First-principles data

SrCeF6 (Fm-3m) / r²SCAN / crystallographic density Dx: 2.95 g/cc / E_coh: 5.41 eV atom⁻¹
ZrTiBr4 (Pmn21) / r2SCAN+D3 / crystallographic density Dx: 5.15 g/cc
spinel CdCr2S4 (Fd-3m) / r2SCAN+rVV10 / crystallographic density Dx: 4.26 g/cc / formation energy with respect to competing phases: -37 meV atom⁻¹ / E_coh: 4.04 eV atom⁻¹ [measured: density = 4.23 g/cm³ (spinel, experimental density)]
Mn5FeC3 (P21) / r²SCAN / crystallographic density Dx: 6.57 g/cc / formation energy with respect to competing phases: 37 meV atom⁻¹ / E_coh: 4.88 eV atom⁻¹ / total density of states (TDOS) at EF: 0.44 per eV per atom
AgAuGa2O4 (R3m) / r²SCAN / crystallographic density Dx: 8.79 g/cc / formation energy with respect to competing phases: 4 meV atom⁻¹ / E_coh: 4.29 eV atom⁻¹
Mg4S3Br2 (P-3m1) / r2SCAN+rVV10 / crystallographic density Dx: 3.22 g/cc / formation energy with respect to competing phases: 6 meV atom⁻¹ / E_coh: 3.86 eV atom⁻¹
SiH3(NH2) (Cmc21) / r2SCAN+D4 / crystallographic density Dx: 1.20 g/cc
Sc3RhO6 (R-3) / r2SCAN+rVV10 / crystallographic density Dx: 4.80 g/cc / E_coh: 6.72 eV atom⁻¹
MnNb2O6 (P42/mnm) / r2SCAN+U / crystallographic density Dx: 5.27 g/cc / formation energy with respect to competing phases: 39 meV atom⁻¹ [measured: MnNb2O6 (columbite, Pbcn): density = 5.316 g/cm³ (X-ray density)]
Sc2Hf5O13 (P1) / r²SCAN / crystallographic density Dx: 8.76 g/cc / formation energy with respect to competing phases: 45 meV atom⁻¹ / E_coh: 7.61 eV atom⁻¹
LiSb (P21/c) / GGA-PBE / crystallographic density Dx: 4.50 g/cc / formation energy with respect to competing phases: 49 meV atom⁻¹ / E_coh: 2.54 eV atom⁻¹ / total density of states (TDOS) at EF: 0.03 per eV per atom
NaOH (I41md) / r2SCAN+D3 / crystallographic density Dx: 2.41 g/cc / formation energy with respect to competing phases: 51 meV atom⁻¹ [measured: NaOH (Cmcm): density = 2.03 g/cm³]
spinel CoMn2O4 / r2SCAN+U / crystallographic density Dx: 5.07 g/cc / formation energy with respect to competing phases: -34 meV atom⁻¹
LuCuSn (F-43m) / r²SCAN / crystallographic density Dx: 9.31 g/cc / formation energy with respect to competing phases: -117 meV atom⁻¹ / E_coh: 4.45 eV atom⁻¹ / total density of states (TDOS) at EF: 0.13 per eV per atom
TeSeO4 (Ima2) / GGA-PBE / crystallographic density Dx: 4.44 g/cc / formation energy with respect to competing phases: -21 meV atom⁻¹ / E_coh: 3.78 eV atom⁻¹ [measured: TeSeO4 (Cc): density = 4.927 g/cm³ (X-ray diffraction)]
Th3Pd5 (P-62m) / r²SCAN / crystallographic density Dx: 11.65 g/cc / formation energy with respect to competing phases: -9 meV atom⁻¹ / E_coh: 5.68 eV atom⁻¹ / total density of states (TDOS) at EF: 0.54 per eV per atom
Zr15O2 (P-31m) / r²SCAN / crystallographic density Dx: 6.54 g/cc / formation energy with respect to competing phases: 64 meV atom⁻¹ / E_coh: 6.01 eV atom⁻¹ / total density of states (TDOS) at EF: 0.97 per eV per atom
Na2ScInBr6 (Cmc21) / r2SCAN+rVV10 / crystallographic density Dx: 3.81 g/cc / formation energy with respect to competing phases: 36 meV atom⁻¹ / E_coh: 3.42 eV atom⁻¹
TlCu(SO4)2 (P-3) / r²SCAN / crystallographic density Dx: 4.67 g/cc / formation energy with respect to competing phases: 43 meV atom⁻¹ / E_coh: 4.11 eV atom⁻¹
ordered Ba0.5Sr1.5NbMoO6 (P4/n) / r²SCAN / crystallographic density Dx: 6.10 g/cc / formation energy with respect to competing phases: 5 meV atom⁻¹ / E_coh: 6.20 eV atom⁻¹
Al3BC3 (P63/mmc) / r²SCAN / crystallographic density Dx: 2.67 g/cc / formation energy with respect to competing phases: 6 meV atom⁻¹ / E_coh: 5.90 eV atom⁻¹ [measured: Al3BC3 (phase not stated): density = 2.58 g/cm³ (ceramic)]
La2Fe3Co2Ni12 (R-3m) / r²SCAN / crystallographic density Dx: 8.42 g/cc / E_coh: 4.73 eV atom⁻¹ / total density of states (TDOS) at EF: 0.668 per eV per atom
Sn3IrI3 (I4132) / r²SCAN / crystallographic density Dx: 7.02 g/cc / formation energy with respect to competing phases: 207 meV atom⁻¹ / E_coh: 3.19 eV atom⁻¹ / total density of states (TDOS) at EF: 0.36 per eV per atom
LaLuO3 (R-3) / r²SCAN / crystallographic density Dx: 7.76 g/cc / E_coh: 7.07 eV atom⁻¹